{"formula": "NbPt6Ga", "sg": "P4/mmm", "xc": "r²SCAN", "volume [Å³ per atom]": 15.3}
{"formula": "KMo3S3", "sg": "P6_3/m", "xc": "r²SCAN", "volume [Å³ per atom]": 21.5}